Simulation summary

ωB97X-D3(BJ) run on transition state for the gas-phase ligand-exchange reaction MoO2Br2 + Zn(C2H5)2 → MoO2(C2H5)Br + Zn(C2H5)Br, along the singlet reaction coordinate finished: length of the breaking Mo–Br bond = 2.44 Å, Mo–Br Mayer BO (bond being broken) = 0.98, length of the breaking Zn–C bond = 1.99 Å, Zn–C Mayer BO (bond being broken) = 0.88, Mo···C separation in the nascent bond = 3.01 Å, Mo–C Mayer bond order (forming bond) = 0.17
ωB97X-D3(BJ) run on gas-phase TS connecting the reactants MoO2Br2 and SiCl(OSiH3)3 with the products MoO2BrCl and SiBr(OSiH3)3, singlet path; second reactant: a molecular model of a chloride; surface modeled: silica finished: length of the breaking Mo–Br bond = 2.57 Å, Mo–Br Mayer BO (bond being broken) = 0.70, length of the breaking Si–Cl bond = 2.40 Å, Si–Cl Mayer BO (bond being broken) = 0.56, Mo···Cl separation in the nascent bond = 2.55 Å, Mo–Cl Mayer bond order (forming bond) = 0.52
ωB97X-D3(BJ) run on initial complex formed between MoO2Br2 and CH3OH in the gas phase before protolytic cleavage to MoO2(CH3O)Br and HBr, spin multiplicity 1 finished: scissile Mo–Br bond distance = 2.45 Å, Mayer bond order of the Mo–Br bond broken in the reaction = 0.93, scissile H–O bond distance = 0.97 Å, Mayer bond order of the H–O bond broken in the reaction = 0.94, r(Mo–O) for the bond made in the reaction = 2.40 Å, Mayer bond order of the new Mo–O bond made by the reaction = 0.25
ωB97X-D3(BJ) run on the reactant complex of the gas-phase reaction MoO2Br2 + Si(OCH3)(OSiH3)3 → MoO2(OSi(OSiH3)3)Br + CH3Br, singlet; second reactant: a molecular model of a methoxy group; surface modeled: silica finished: scissile Mo–Br bond distance = 2.42 Å, Mayer bond order of the Mo–Br bond broken in the reaction = 1.03, scissile C–O bond distance = 1.44 Å, Mayer bond order of the C–O bond broken in the reaction = 0.84, r(Mo–O) for the bond made in the reaction = 2.42 Å, Mayer bond order of the new Mo–O bond made by the reaction = 0.17
ωB97X-D3(BJ) run on gas-phase reaction MoO2Br2 + Si(OCH3)(OSiH3)3 → MoO2(CH3O)Br + SiBr(OSiH3)3, second reactant: a molecular model of a methoxy group; surface modeled: silica finished: length of the reacting Mo–Br bond in the first reactant = 2.38 Å, Mayer bond order of the reacting Mo-Br bond in the first reactant = 1.03, first reactant's Hirshfeld charge on molybdenum = 0.83 e, r(Si-O) for the reacting bond of reactant 2 = 1.62 Å, Mayer bond order of the second reactant's reacting silicon–oxygen bond = 1.24, Hirshfeld charge of the reacting Si atom in the second reactant = 0.6 e
ωB97X-D3(BJ) run on transition state of the gas-phase reaction MoO2Br2 + SiH3NHSiH3 → MoO2(N(SiH3)2)Br + HBr, singlet path; second reactant: a molecular model of an imide bridge; surface modeled: silicon nitride finished: length of the breaking Mo–Br bond = 3.12 Å, Mo–Br Mayer BO (bond being broken) = 0.35, length of the breaking H–N bond = 1.45 Å, H–N Mayer BO (bond being broken) = 0.20, Mo···N separation in the nascent bond = 2.02 Å, Mo–N Mayer bond order (forming bond) = 0.73
ωB97X-D3(BJ) run on gas-phase MoO2Br2 + AlH3 ligand-exchange product complex before dissociation into MoH(O)2Br and AlH2Br, spin multiplicity 1 finished: scissile Mo–Br bond distance = 2.58 Å, Mayer bond order of the Mo–Br bond broken in the reaction = 0.76, scissile Al–H bond distance = 3.98 Å, Mayer bond order of the Al–H bond broken in the reaction = 0.00, r(Mo–H) for the bond made in the reaction = 1.68 Å, Mayer bond order of the new Mo–H bond made by the reaction = 0.92
ωB97X-V run on the transition state of the gas-phase reaction MoO2Br2 + Si(CH3)(OSiH3)3 → MoO2(CH3)Br + SiBr(OSiH3)3, singlet path; second reactant: a molecular model of a methyl; surface modeled: a low-k organosilicate (remark: another of the model's groups binds in the highest saddle, which may lie too low) finished: length of the breaking Mo–Br bond = 2.86 Å, Mo–Br Mayer BO (bond being broken) = 0.45, length of the breaking Si–C bond = 2.10 Å, Si–C Mayer BO (bond being broken) = 0.67, Mo···C separation in the nascent bond = 2.35 Å, Mo–C Mayer bond order (forming bond) = 0.57
ωB97X-D3(BJ) run on gaseous MoBr2⁺, quartet, cation of: molybdenum dibromide finished: centre-to-ligand Mo–Br distance = 2.297 Å, θ(Br–Mo–Br) = 127 deg
ωB97X-D3(BJ) run on intermediate species formed as MoO2Br2 and N2H4 undergo gas-phase protonolysis to MoO2(NH2NH)Br and HBr, singlet state, with the old H-N and the new Mo-N as its only reacting bonds finished: scissile Mo–Br bond distance = 4.13 Å, Mayer bond order of the Mo–Br bond broken in the reaction = 0.04, scissile H–N bond distance = 1.08 Å, Mayer bond order of the H–N bond broken in the reaction = 0.76, r(Mo–N) for the bond made in the reaction = 2.10 Å, Mayer bond order of the new Mo–N bond made by the reaction = 1.14
ωB97X-D3(BJ) run on gas-phase insertion reaction of SiCl2 with MoO2Br2 giving MoO2(SiBrCl2)Br (remark: a species has a lower, rearranged form) finished: distance in the product between the formerly bonded Mo and Br atoms = 3.77 Å, residual Mo···Br Mayer bond order in the product after cleavage of that bond = 0.06, distance between the newly bonded Mo and Si atoms in the product = 2.53 Å, Mayer bond order of the new Mo-Si bond in the product = 0.89, distance between the newly bonded Si and Br atoms in the product = 2.19 Å, Mayer bond order of the new Si-Br bond in the product = 1.20
ωB97X-D3(BJ) run on MoO2Br···HBr complex in the exit channel of the gas-phase abstraction reaction between MoO2Br2 and atomic hydrogen, multiplicity: doublet finished: scissile Mo–Br bond distance = 2.63 Å, Mayer bond order of the Mo–Br bond broken in the reaction = 0.49, r(H–Br) for the bond made in the reaction = 1.44 Å, Mayer bond order of the new H–Br bond made by the reaction = 0.90
ωB97X-D3(BJ) run on the transition state of the gas-phase silylation MoO2Br2 + SiH4 → MoO2(SiH3)Br + HBr, singlet path finished: length of the breaking Mo–Br bond = 2.78 Å, Mo–Br Mayer BO (bond being broken) = 0.50, length of the breaking H–Si bond = 2.01 Å, H–Si Mayer BO (bond being broken) = 0.15, Mo···Si separation in the nascent bond = 2.65 Å, Mo–Si Mayer bond order (forming bond) = 0.75
ωB97X-D3(BJ) run on gas-phase TS connecting the reactants MoO2Br2 and SiH3OH with the products MoO2(OSiH3)Br and HBr, singlet path; second reactant: a molecular model of a lone silanol, in its smallest model; surface modeled: silica finished: length of the breaking Mo–Br bond = 2.91 Å, Mo–Br Mayer BO (bond being broken) = 0.45, length of the breaking H–O bond = 1.32 Å, H–O Mayer BO (bond being broken) = 0.28, Mo···O separation in the nascent bond = 1.98 Å, Mo–O Mayer bond order (forming bond) = 0.60
ωB97X-D3(BJ) run on gas-phase MoO2Br2 + SiCl3 abstraction product complex before separation into MoO2Br and SiBrCl3, multiplicity: doublet finished: scissile Mo–Br bond distance = 2.62 Å, Mayer bond order of the Mo–Br bond broken in the reaction = 0.48, r(Si–Br) for the bond made in the reaction = 2.26 Å, Mayer bond order of the new Si–Br bond made by the reaction = 0.97
ωB97X-D3(BJ) run on the gas-phase silylation MoO2Br2 + SiH4 → MoO2(SiH3)Br + HBr finished: length of the reacting Mo–Br bond in the first reactant = 2.38 Å, Mayer bond order of the reacting Mo-Br bond in the first reactant = 1.03, first reactant's Hirshfeld charge on molybdenum = 0.83 e, r(H-Si) for the reacting bond of reactant 2 = 1.48 Å, Mayer bond order of the second reactant's reacting hydrogen–silicon bond = 0.96
ωB97X-D3(BJ) run on an intermediate of the gas-phase ligand exchange MoO2Br2 + Al(CH3)2Cl → MoO2BrCl + Al(CH3)2Br, singlet, with both the old and the new bonds finished: scissile Mo–Br bond distance = 2.60 Å, Mayer bond order of the Mo–Br bond broken in the reaction = 0.68, scissile Al–Cl bond distance = 2.28 Å, Mayer bond order of the Al–Cl bond broken in the reaction = 0.60, r(Mo–Cl) for the bond made in the reaction = 2.54 Å, Mayer bond order of the new Mo–Cl bond made by the reaction = 0.58
ωB97X-D3(BJ) run on gaseous MoBr2(CO)⁻, quartet, anion of: dibromo(carbonyl)molybdenum finished: centre-to-ligand Mo–Br distance = 2.514 Å, interatomic distance d(Mo-C) = 1.906 Å, θ(Br–Mo–Br) = 144 deg, Br–Mo–C angle = 108 deg
ωB97X-D3(BJ) run on complex formed between MoO2Br2 and SiF(OSiH3)3 in the gas phase before they react to yield MoO2BrF and SiBr(OSiH3)3, singlet; second reactant: a molecular model of a fluoride; surface modeled: silica finished: scissile Mo–Br bond distance = 2.39 Å, Mayer bond order of the Mo–Br bond broken in the reaction = 1.06, scissile Si–F bond distance = 1.61 Å, Mayer bond order of the Si–F bond broken in the reaction = 1.03, r(Mo–F) for the bond made in the reaction = 2.81 Å, Mayer bond order of the new Mo–F bond made by the reaction = 0.09
ωB97X-D3(BJ) run on the gas-phase abstraction MoO2Br2 + H → MoO2Br + HBr finished: length of the reacting Mo–Br bond in the first reactant = 2.38 Å, Mayer bond order of the reacting Mo-Br bond in the first reactant = 1.03, first reactant's Hirshfeld charge on molybdenum = 0.83 e
ωB97X-D3(BJ) run on transition state of the gas-phase protolysis MoO2Br2 + (CH3)3CNH2 → MoO2((CH3)3CNH)Br + HBr, along the singlet reaction coordinate finished: length of the breaking Mo–Br bond = 3.58 Å, Mo–Br Mayer BO (bond being broken) = 0.16, length of the breaking H–N bond = 1.37 Å, H–N Mayer BO (bond being broken) = 0.28, Mo···N separation in the nascent bond = 2.01 Å, Mo–N Mayer bond order (forming bond) = 0.79
ωB97X-D3(BJ) run on complex formed between MoO2Br2 and SiH(OSiH3)3 in the gas phase before they react to yield MoH(O)2Br and SiBr(OSiH3)3, singlet; second reactant: a molecular model of a hydride; surface modeled: silica finished: scissile Mo–Br bond distance = 2.43 Å, Mayer bond order of the Mo–Br bond broken in the reaction = 0.98, scissile Si–H bond distance = 1.46 Å, Mayer bond order of the Si–H bond broken in the reaction = 0.98, r(Mo–H) for the bond made in the reaction = 3.38 Å, Mayer bond order of the new Mo–H bond made by the reaction = 0.00